First-principles data

compound; space group; system; method; frequency at 50% cumulative lattice thermal conductivity [cm^-1]; frequency at 90% cumulative lattice thermal conductivity [cm^-1]
orthorhombic Ga1 S3 Sc1; #62; calculated at 300 K; r2SCAN; 47; 112
tetragonal Ba2 Hf1 N4 Ti1; #99; calculated at 300 K; r2SCAN; 66; 311